| Formula | Case | Method | Remark | Result |
|---|---|---|---|---|
| HF2⁻-mediated Si–Si scission of SiH(GeH3)2-SiH3 (a cluster representing SiGe) in aqueous medium | 3 further explicit waters, etchant at 1 mol/L, associative path | PBE0-D3(BJ)/SMD//B3LYP-D4 | this method missed its lab check; the change with temperature is unreliable | log10 k (Eyring, per bond, k in s⁻¹, 80 °C, 1 M etchant) -7.3 |
| B–O bond cleavage in B(OH)F-OSi(OH)3 (a borosilicate glass cluster model) by OH⁻ in aqueous solution | 3 further explicit waters, etchant at 1 mol/L, associative path | PBE0-D3(BJ)/SMD//B3LYP-D4 | this method missed its lab check; the change with temperature is unreliable | log10 k (Eyring, per bond, k in s⁻¹, 80 °C, 1 M etchant) 3.3 |
| oxidation by aqueous HO2⁻ of the Si-Si bond at a (100)-like Si(OH)F-Si edge site of the H-terminated Si10 cage model of silicon | 3 further explicit waters, etchant at 1 mol/L, multistep oxidation | ωB97M-V/C-PCM//B3LYP-D4 | this method missed its lab check; the change with temperature is unreliable; rough, as its top isn't a saddle | log10 k (Eyring, per bond, k in s⁻¹, 80 °C, 1 M etchant) 6.7 |
| Si(OH)F-Si bond cleavage on model Si(100) (edge of a Si10 cage, H caps, etchant: HF2⁻, solvent: water) | 3 further explicit waters, etchant at 1 mol/L, associative path | PBE0-D3(BJ)/SMD//B3LYP-D4 | this method missed its lab check; the change with temperature is unreliable | log10 k (Eyring, per bond, k in s⁻¹, 80 °C, 1 M etchant) 5.7 |
| aqueous Si–O cleavage reaction between F⁻ and Si(OH)3-OGe(OH)3 (a molecular model of the oxide of SiGe) | 3 further explicit waters, etchant at 1 mol/L, associative path | r²SCAN-D4/SMD//B3LYP-D4 | this method missed its lab check; the change with temperature is unreliable | log10 k (Eyring, per bond, k in s⁻¹, 80 °C, 1 M etchant) 5.1 |
| aqueous cleavage of the Si-O bond of SiF3-OSO2OH (a cluster model of SiO2 in sulfuric acid) by H3PO4 | 3 further explicit waters, etchant at 1 mol/L, associative path | r²SCAN-D4/SMD//B3LYP-D4 | this method missed its lab check; the change with temperature is unreliable | log10 k (Eyring, per bond, k in s⁻¹, 80 °C, 1 M etchant) 8.2; log10 k (Eyring, per bond, k in s⁻¹, 160 °C, 1 M etchant) 9.2 |
| oxidation by H2O2(aq) combined with H3O⁺ of the gallium-phosphorus bond in the Ga(OH)2(H2O)-PH2 cluster used to model GaP | 3 further explicit waters, etchant at 1 mol/L, its parts already together, multistep oxidation | r²SCAN-D4/SMD//B3LYP-D4 | this method missed its lab check; the change with temperature is unreliable; the metal has fewer neighbors than in many solids, so may react far more easily than its film; the metal may hold too few waters; ωB97M-V's barriers on metals are below measured ones | log10 of the Eyring rate constant per bond (s⁻¹) at 80 °C and 1 M preassociated etchant 5.0 |
| wet-etch step in which aqueous H3PO4 breaks the Si-O bond of SiH(OSiH3)2-OSiH3 (a cluster representing HSQ) | 3 further explicit waters, etchant at 1 mol/L, associative path | PBE0-D3(BJ)/SMD//B3LYP-D4 | this method missed its lab check; the change with temperature is unreliable | log10 k (Eyring, per bond, k in s⁻¹, 80 °C, 1 M etchant) 0.1; log10 k (Eyring, per bond, k in s⁻¹, 160 °C, 1 M etchant) 0.3 |
| aqueous cleavage of the Sn-O bond of Sn(OH)3-OZn(OH)(H2O)2 (a cluster model of an oxide of In, Ga, Zn or Sn, such as IGZO or ITO) by H3PO4 | 3 further explicit waters, etchant at 1 mol/L, a path on which the metal first binds the new group | PBE0-D3(BJ)/SMD//B3LYP-D4 | this method missed its lab check; the change with temperature is unreliable; the metal has fewer neighbors than in many solids, so may react far more easily than its film; the metal may hold too few waters; ωB97M-V's barriers on metals are below measured ones; forms with a further bridge, which can be much lower, were left out | log10 k (Eyring, per bond, k in s⁻¹, 80 °C, 1 M etchant) 4.8; log10 k (Eyring, per bond, k in s⁻¹, 160 °C, 1 M etchant) 6.0 |
| aqueous cleavage of the P-O bond of PO(OH)2-OPO(OH)2 (a cluster model of phosphosilicate glass) by HF with H3O⁺ | 3 further explicit waters, etchant at 1 mol/L, its parts already together, associative path | r²SCAN-D4/SMD//B3LYP-D4 | this method missed its lab check; the change with temperature is unreliable | log10 of the Eyring rate constant per bond (s⁻¹) at 80 °C and 1 M preassociated etchant 2.2 |
| Ge–H bond cleavage by H2O in the Ge(SiH3)F2–H cluster model of SiGe in aqueous solution | 3 further explicit waters, in pure water, associative path | r²SCAN-D4/SMD//B3LYP-D4 | this method missed its lab check; the change with temperature is unreliable; ωB97M-V's barriers for Ge and SiGe are far above those from measured etch rates | log10(k_Eyring/s⁻¹) per bond at 80 °C in pure water -1.6; log10(k_Eyring/s⁻¹) per bond at 160 °C in pure water -0.3 |
| aqueous cleavage of the Si-Si bond of SiH3-SiH3 (a cluster model of silicon) by F⁻ | 3 further explicit waters, etchant at 1 mol/L, associative path | ωB97M-V/C-PCM//B3LYP-D4 | this method missed its lab check; the change with temperature is unreliable | log10 k (Eyring, per bond, k in s⁻¹, 80 °C, 1 M etchant) -0.3 |
| Si–Ge hydrolysis (cluster: Si(GeH3)2F-GeH3, model for: SiGe, reagent and solvent: water) | 3 further explicit waters, in pure water, associative path | LC-ωPBE-D3(BJ)/SMD//B3LYP-D4 | this method missed its lab check; the change with temperature is unreliable; ωB97M-V's barriers for Ge and SiGe are far above those from measured etch rates | log10(k_Eyring/s⁻¹) per bond at 80 °C in pure water -3.0; log10(k_Eyring/s⁻¹) per bond at 160 °C in pure water -1.6 |
| aqueous Si(SiH3)3–Br + H3O⁺ acid hydrolysis reaction (Si–Br cleavage, cluster model of Si following a halogen etch) | 3 further explicit waters, etchant at 1 mol/L, associative path | PBE0-D3(BJ)/SMD//B3LYP-D4 | this method missed its lab check; the change with temperature is unreliable; rough, as its top isn't a saddle; probably too high, as the hydronium must stay beside the bond | log10 k (Eyring, per bond, k in s⁻¹, 80 °C, 1 M etchant) -2.1; log10 k (Eyring, per bond, k in s⁻¹, 160 °C, 1 M etchant) -1.2 |
| Si-Si oxidation in SiH2(SiH3)-SiH3 (Si cluster model) by aqueous H2O2 + HF | 3 further explicit waters, etchant at 1 mol/L, its parts already together, one-step oxidation | LC-ωPBE-D3(BJ)/SMD//B3LYP-D4 | this method missed its lab check; the change with temperature is unreliable | log10 of the Eyring rate constant per bond (s⁻¹) at 80 °C and 1 M preassociated etchant -10.9 |
| SiH(SiH3)2-SiH3 + HO2⁻ (aqueous Si–Si cleavage, O–O bond retained, Si cluster model) | 3 further explicit waters, etchant at 1 mol/L, associative path | LC-ωPBE-D3(BJ)/SMD//B3LYP-D4 | this method missed its lab check; the change with temperature is unreliable | log10 k (Eyring, per bond, k in s⁻¹, 80 °C, 1 M etchant) -3.6 |